Computed values

optB88-vdW//rev-vdW-DF2 gives SiI3N(CH3)2 surface species on a NbSi2(10-12) slab with silicon termination (remark: the same calculation in rev-vdW-DF2 missed its lab check on binding energies) a Gibbs adsorption energy within the harmonic approximation at 200 °C and 10 Pa of 0.42 eV, a Gibbs adsorption energy within the harmonic approximation at 300 °C and 10 Pa of 0.72 eV and a Gibbs adsorption energy within the harmonic approximation at 400 °C and 10 Pa of 1.03 eV.
optB88-vdW//rev-vdW-DF2 predicts that SiH3F on the (110) surface of tungsten (remark: the same calculation in rev-vdW-DF2 missed its lab check on binding energies) has a Gibbs adsorption energy within the harmonic approximation at 200 °C and 10 Pa of -1.29 eV, a Gibbs adsorption energy within the harmonic approximation at 300 °C and 10 Pa of -1.04 eV and a Gibbs adsorption energy within the harmonic approximation at 400 °C and 10 Pa of -0.79 eV.
RPBE//rev-vdW-DF2 gives AlF on the (321) surface of molybdenum (remark: the same calculation in rev-vdW-DF2 missed its lab check on binding energies) a Gibbs adsorption energy within the harmonic approximation at 200 °C and 10 Pa of -1.62 eV, a Gibbs adsorption energy within the harmonic approximation at 300 °C and 10 Pa of -1.39 eV and a Gibbs adsorption energy within the harmonic approximation at 400 °C and 10 Pa of -1.16 eV.
optB88-vdW//rev-vdW-DF2 predicts that CH2NCCH on the (10-11) surface of ruthenium (remark: the same calculation in rev-vdW-DF2 missed its lab check on binding energies) has a Gibbs adsorption energy within the harmonic approximation at 200 °C and 10 Pa of -2.89 eV, a Gibbs adsorption energy within the harmonic approximation at 300 °C and 10 Pa of -2.59 eV and a Gibbs adsorption energy within the harmonic approximation at 400 °C and 10 Pa of -2.28 eV.
r2SCAN+rVV10//rev-vdW-DF2 gives (CH3)2NNH2 on the (111) surface of rhodium (remark: the same calculation in rev-vdW-DF2 missed its lab check on binding energies; the slab's lower magnetic state isn't used) a Gibbs adsorption energy within the harmonic approximation at 200 °C and 10 Pa of -0.60 eV, a Gibbs adsorption energy within the harmonic approximation at 300 °C and 10 Pa of -0.33 eV and a Gibbs adsorption energy within the harmonic approximation at 400 °C and 10 Pa of -0.06 eV.
r2SCAN+rVV10//rev-vdW-DF2 predicts that AlH(CH3)Br* on Al/Sc-terminated Al3Sc(111) (remark: the same calculation in rev-vdW-DF2 missed its lab check on binding energies; some starts fell apart, so it may be short-lived) has a Gibbs adsorption energy within the harmonic approximation at 200 °C and 10 Pa of -0.64 eV, a Gibbs adsorption energy within the harmonic approximation at 300 °C and 10 Pa of -0.38 eV and a Gibbs adsorption energy within the harmonic approximation at 400 °C and 10 Pa of -0.12 eV.
optB88-vdW//rev-vdW-DF2 predicts that cyclo[CH2CH2CH2CH2CH2] adsorbed on Al-terminated RuAl(100) (remark: the same calculation in rev-vdW-DF2 missed its lab check on binding energies) has a Gibbs adsorption energy within the harmonic approximation at 200 °C and 10 Pa of 0.64 eV, a Gibbs adsorption energy within the harmonic approximation at 300 °C and 10 Pa of 0.87 eV and a Gibbs adsorption energy within the harmonic approximation at 400 °C and 10 Pa of 1.09 eV.
r2SCAN+rVV10//rev-vdW-DF2 gives TiBr3 adsorbed on Al-terminated γ-TiAl(110) (remark: the same calculation in rev-vdW-DF2 missed its lab check on binding energies; the energy of spin polarization is rev-vdW-DF2's; the slab's lower magnetic state isn't used) a Gibbs adsorption energy within the harmonic approximation at 200 °C and 10 Pa of -1.38 eV, a Gibbs adsorption energy within the harmonic approximation at 300 °C and 10 Pa of -1.11 eV and a Gibbs adsorption energy within the harmonic approximation at 400 °C and 10 Pa of -0.83 eV.
optB88-vdW//rev-vdW-DF2 gives Ir(acac)(CO)2 adsorbed on Si-terminated IrSi(011) (axes b < a < c) (acac: acetylacetonate) (remark: the same calculation in rev-vdW-DF2 missed its lab check on binding energies) a Gibbs adsorption energy within the harmonic approximation at 200 °C and 10 Pa of -1.17 eV, a Gibbs adsorption energy within the harmonic approximation at 300 °C and 10 Pa of -0.86 eV and a Gibbs adsorption energy within the harmonic approximation at 400 °C and 10 Pa of -0.56 eV.
r2SCAN+rVV10//rev-vdW-DF2 predicts that Al(dmap)(CH3)2 adsorbed on Al/Ni-terminated NiAl(110) (dmap: 1-dimethylamino-2-propoxide) (remark: the same calculation in rev-vdW-DF2 missed its lab check on binding energies) has a Gibbs adsorption energy within the harmonic approximation at 200 °C and 10 Pa of -0.11 eV, a Gibbs adsorption energy within the harmonic approximation at 300 °C and 10 Pa of 0.18 eV and a Gibbs adsorption energy within the harmonic approximation at 400 °C and 10 Pa of 0.47 eV.
rev-vdW-DF2 gives adsorbed AlH2(N(CH3)2) on IrAl(110) with Al/Ir termination (remark: this method missed its lab check on binding energies; a bond is so stretched that an adsorbate may be little more than its pieces) a Gibbs adsorption energy within the harmonic approximation at 200 °C and 10 Pa of -2.38 eV, a Gibbs adsorption energy within the harmonic approximation at 300 °C and 10 Pa of -2.13 eV and a Gibbs adsorption energy within the harmonic approximation at 400 °C and 10 Pa of -1.89 eV.
optB88-vdW//rev-vdW-DF2 predicts that SiH2I2 adspecies on the Si termination of tetragonal MoSi2(112) (remark: the same calculation in rev-vdW-DF2 missed its lab check on binding energies) has a Gibbs adsorption energy within the harmonic approximation at 200 °C and 10 Pa of 0.58 eV, a Gibbs adsorption energy within the harmonic approximation at 300 °C and 10 Pa of 0.84 eV and a Gibbs adsorption energy within the harmonic approximation at 400 °C and 10 Pa of 1.09 eV.
rev-vdW-DF2 gives SiH3F surface species on a Mo5Si3(110) slab with silicon termination (remark: this method missed its lab check on binding energies) a Gibbs adsorption energy within the harmonic approximation at 200 °C and 10 Pa of -0.05 eV, a Gibbs adsorption energy within the harmonic approximation at 300 °C and 10 Pa of 0.20 eV and a Gibbs adsorption energy within the harmonic approximation at 400 °C and 10 Pa of 0.44 eV.
optB88-vdW//rev-vdW-DF2 gives Cu(iPr-amd) adsorbed on Al-terminated θ-CuAl2(001) (iPr-amd: N,N'-diisopropylacetamidinate) (remark: the same calculation in rev-vdW-DF2 missed its lab check on binding energies) a Gibbs adsorption energy within the harmonic approximation at 200 °C and 10 Pa of -2.81 eV, a Gibbs adsorption energy within the harmonic approximation at 300 °C and 10 Pa of -2.49 eV and a Gibbs adsorption energy within the harmonic approximation at 400 °C and 10 Pa of -2.17 eV.
optB88-vdW//rev-vdW-DF2 predicts that SiCl3CH3 adsorbed on Si-terminated ZrSi2(021) (axes c < a < b) (remark: the same calculation in rev-vdW-DF2 missed its lab check on binding energies) has a Gibbs adsorption energy within the harmonic approximation at 200 °C and 10 Pa of 0.69 eV, a Gibbs adsorption energy within the harmonic approximation at 300 °C and 10 Pa of 0.93 eV and a Gibbs adsorption energy within the harmonic approximation at 400 °C and 10 Pa of 1.16 eV.
optB88-vdW//rev-vdW-DF2 predicts that CH3C(CH2)CH3 surface species on a TaSi2(10-12) slab with silicon termination (remark: the same calculation in rev-vdW-DF2 missed its lab check on binding energies) has a Gibbs adsorption energy within the harmonic approximation at 200 °C and 10 Pa of 0.45 eV, a Gibbs adsorption energy within the harmonic approximation at 300 °C and 10 Pa of 0.73 eV and a Gibbs adsorption energy within the harmonic approximation at 400 °C and 10 Pa of 1.01 eV.
r2SCAN+rVV10//rev-vdW-DF2 gives CH2CHCCH adsorbed on Al/Co-terminated CoAl(110) (remark: the same calculation in rev-vdW-DF2 missed its lab check on binding energies; the slab's lower magnetic state isn't used) a Gibbs adsorption energy within the harmonic approximation at 200 °C and 10 Pa of -2.23 eV, a Gibbs adsorption energy within the harmonic approximation at 300 °C and 10 Pa of -1.92 eV and a Gibbs adsorption energy within the harmonic approximation at 400 °C and 10 Pa of -1.62 eV.
RPBE//rev-vdW-DF2 predicts that atomic fluorine adsorbed on Si-terminated NiSi2(111) (remark: the same calculation in rev-vdW-DF2 missed its lab check on binding energies) has a Gibbs adsorption energy within the harmonic approximation at 200 °C and 10 Pa of -4.00 eV, a Gibbs adsorption energy within the harmonic approximation at 300 °C and 10 Pa of -3.79 eV and a Gibbs adsorption energy within the harmonic approximation at 400 °C and 10 Pa of -3.58 eV.
r2SCAN+rVV10//rev-vdW-DF2 predicts that Al(Me-amd)(CH3)2 adsorbed on Ni(111) (Me-amd: N,N'-dimethylacetamidinate) (remark: the same calculation in rev-vdW-DF2 missed its lab check on binding energies) has a Gibbs adsorption energy within the harmonic approximation at 200 °C and 10 Pa of -0.44 eV, a Gibbs adsorption energy within the harmonic approximation at 300 °C and 10 Pa of -0.10 eV and a Gibbs adsorption energy within the harmonic approximation at 400 °C and 10 Pa of 0.24 eV.
r2SCAN+rVV10//rev-vdW-DF2 predicts that N2* on Al/Rh-terminated RhAl(110) (remark: the same calculation in rev-vdW-DF2 missed its lab check on binding energies) has a Gibbs adsorption energy within the harmonic approximation at 200 °C and 10 Pa of 0.45 eV, a Gibbs adsorption energy within the harmonic approximation at 300 °C and 10 Pa of 0.67 eV and a Gibbs adsorption energy within the harmonic approximation at 400 °C and 10 Pa of 0.88 eV.
RPBE//rev-vdW-DF2 gives SiO adsorbed on Co/Si-terminated CoSi(100) (remark: the same calculation in rev-vdW-DF2 missed its lab check on binding energies) a Gibbs adsorption energy within the harmonic approximation at 200 °C and 10 Pa of -0.72 eV, a Gibbs adsorption energy within the harmonic approximation at 300 °C and 10 Pa of -0.47 eV and a Gibbs adsorption energy within the harmonic approximation at 400 °C and 10 Pa of -0.23 eV.
optB88-vdW//rev-vdW-DF2 predicts that SiF2I2 adsorbate on Ni-terminated δ-Ni2Si(100) (lattice axes b < a < c) (remark: the same calculation in rev-vdW-DF2 missed its lab check on binding energies) has a Gibbs adsorption energy within the harmonic approximation at 200 °C and 10 Pa of -0.13 eV, a Gibbs adsorption energy within the harmonic approximation at 300 °C and 10 Pa of 0.14 eV and a Gibbs adsorption energy within the harmonic approximation at 400 °C and 10 Pa of 0.40 eV.
RPBE//rev-vdW-DF2 predicts that SiHCl3* on Si/Ti-terminated Ti5Si3(0001) (remark: the same calculation in rev-vdW-DF2 missed its lab check on binding energies; its magnetic state may differ from rev-vdW-DF2's; the program warned about an electronic state) has a Gibbs adsorption energy within the harmonic approximation at 200 °C and 10 Pa of -0.13 eV, a Gibbs adsorption energy within the harmonic approximation at 300 °C and 10 Pa of 0.13 eV and a Gibbs adsorption energy within the harmonic approximation at 400 °C and 10 Pa of 0.38 eV.
rev-vdW-DF2 predicts that CH3I adsorbed on Al-terminated Al3Ti(110) (remark: this method missed its lab check on binding energies) has a Gibbs adsorption energy within the harmonic approximation at 200 °C and 10 Pa of 0.65 eV, a Gibbs adsorption energy within the harmonic approximation at 300 °C and 10 Pa of 0.86 eV and a Gibbs adsorption energy within the harmonic approximation at 400 °C and 10 Pa of 1.07 eV.